Q: What does DD-RSH-CAM give for an interstitial H atom in YCuSe2 (C2/m)?
A: The transition level above valence band (+1/-1) is 1.17 eV and the transition level below conduction band (+1/-1) is 1.07 eV.